DFT results

formula, system, method, remark, desorption energy of the etch product [eV]
ZnF₂(110) surface with one added formula unit of ZnF₂, "reaction Zn(OCH3)* + F* → ZnF(OCH3)(g) at the added Zn atom (originally bonded to 5 F), 1.65 nm² cell", HSE06-D3(BJ)//r2SCAN+rVV10, not checked against measurements, 2.44
(110) MgF₂, "reaction Mg(CH3COO)* + F* → Mg vacancy + MgF(CH3COO)(g) at a top Mg atom (originally bonded to 5 F), 1.58 nm² cell", r2SCAN+rVV10, not checked against measurements, 6.19
ScF₃(100) (5-fold-coordinated site), "reaction Sc(CF3COO)* + 2 F* → Sc vacancy + ScF2(CF3COO)(g) at a top Sc atom (originally bonded to 5 F), 1.62 nm² cell", rev-vdW-DF2//r2SCAN+rVV10, not checked against measurements; includes a rearrangement of the surface; the vacancy's form may be peculiar to r2SCAN+rVV10, 5.36
"(100) crystal plane of beta-phase ZrF₄, as a surface", "reaction Zr(tfac)2* + 2 F* → Zr vacancy + ZrF2(tfac)2(g) (tfac = trifluoroacetylacetonate) at a top Zr atom (originally bonded to 6 F), 1.54 nm² cell", ωB97M-V//r2SCAN+rVV10, not checked against measurements; a state may be metastable; crowded by its periodic images, 4.11
fluorinated monoclinic ZrO₂(1̄11) surface at a F coverage of 18.0 nm⁻², "reaction Zr(NMe2)2* + 2 F* → Zr vacancy + ZrF2(NMe2)2(g) at a top Zr atom (originally bonded to 6 F; already out on the surface, 6.4 Å from its lattice site), in a rebuilt form of the surface, 1.33 nm² cell", r2SCAN+rVV10, "not checked against measurements; includes a rearrangement of the surface; the surface has many rebuilt forms, and lower ones may exist; the surface is metastable, as it has a lower form", 3.18
five-coordinate site of α-AlF₃(011̄2), "reaction Al(OH)* + 2 F* → Al vacancy + AlF2(OH)(g) at a top Al atom (originally bonded to 5 F), 1.92 nm² cell", HSE06-D3(BJ)//r2SCAN+rVV10, not checked against measurements, 5.60
a-ZrF₄, "reaction ZrH3* + F* → Zr vacancy + ZrH3F(g) at a top Zr atom (originally bonded to 6 F), 1.39 nm² cell", r2SCAN+rVV10, not checked against measurements; one site of one small amorphous model, 3.93
a-HfOF₂, "reaction Hf(PMe3)* + 4 F* → Hf vacancy + HfF4(PMe3)(g) at a top Hf atom (originally bonded to 6 F), 1.39 nm² cell", HSE06-D3(BJ)//r2SCAN+rVV10, not checked against measurements; one site of one small amorphous model, 2.90
(111) CaF₂, "reaction Ca(PMe3)* + 2 F* → Ca vacancy + CaF2(PMe3)(g) at a top Ca atom (originally bonded to 7 F), 1.52 nm² cell", HSE06-D3(BJ)//r2SCAN+rVV10, not checked against measurements, 6.33
(001) CuCl₂, "reaction Cu(NH2)* + Cl* → Cu vacancy + CuCl(NH2)(g) at a top Cu atom (originally bonded to 4 Cl), 1.67 nm² cell", RPBE//r2SCAN+rVV10, not checked against measurements; a lower magnetic state may exist; its electronic state is in doubt, 1.29
(010) YF₃, "reaction YI3* → Y vacancy + YI3(g) at a top Y atom (originally bonded to 8 F), 1.66 nm² cell", rev-vdW-DF2//r2SCAN+rVV10, not checked against measurements, 5.26
α-PdCl2(110), "reaction Pd(CH3CN)* + 2 Cl* → Pd vacancy + PdCl2(CH3CN)(g) at a top Pd atom (originally bonded to 4 Cl), 1.55 nm² cell", HSE06-D3(BJ)//r2SCAN+rVV10, not checked against measurements; a state may be metastable, 4.26
clean CoO(100), "reaction CoCl2(CO)* + 2 H* (on O) → Co vacancy holding 2 H + CoCl2(CO)(g) at a top Co atom (originally bonded to 5 O), 1.42 nm² cell", rev-vdW-DF2//r2SCAN+rVV10, not checked against measurements; a state may be metastable; a structure isn't fully relaxed; another spin state is close in energy; its electronic state is in doubt, 3.11
pristine bixbyite Y₂O₃(111) surface, "reaction Y(CF3COO)3* + 3 H* (on O) → Y vacancy holding 3 H + Y(CF3COO)3(g) at a top Y atom (originally bonded to 5 O), 1.94 nm² cell", ωB97M-V//r2SCAN+rVV10, not checked against measurements; a state may be metastable, 6.79
LaCl3(10-10), "reaction La(NMe2)2* + Cl* → La vacancy + LaCl(NMe2)2(g) at a top La atom (originally bonded to 8 Cl), 1.96 nm² cell", RPBE//r2SCAN+rVV10, not checked against measurements, 1.30
bare CuO(111), "reaction CuCl2(NH3)2* + 2 H* (on O) → Cu vacancy holding 2 H + CuCl2(NH3)2(g) at a top Cu atom (originally bonded to 3 O), 1.39 nm² cell", r2SCAN+rVV10, "not checked against measurements; a state may be metastable; an electron also moves, which the equation doesn't show; another spin state is close in energy; r2SCAN+rVV10 distorts this crystal's cell", 2.46
Cl-terminated m-HfO₂(1̄11) (9.2 Cl nm⁻²), "reaction Hf(acnac)2* + 2 Cl* → Hf vacancy + HfCl2(acnac)2(g) (acnac = 4-iminopent-2-en-2-olate) at a top Hf atom (originally bonded to 4 O and 3 Cl), 1.31 nm² cell", HSE06-D3(BJ)//r2SCAN+rVV10, not checked against measurements; includes the strain of a crowded layer; may include a rearrangement of the surface, 2.68
clean CaO(100), "reaction CaCl2(NH3)* + 2 H* (on O) → Ca vacancy holding 2 H + CaCl2(NH3)(g) at a top Ca atom (originally bonded to 5 O), 1.37 nm² cell", ωB97M-V//r2SCAN+rVV10, not checked against measurements; a state may be metastable, 3.71
(001) SnF₄, "reaction Sn(HCOO)4* → Sn vacancy + Sn(HCOO)4(g) at a top Sn atom (originally bonded to 6 F), 1.65 nm² cell", r2SCAN+rVV10, not checked against measurements; a state may be metastable, 4.05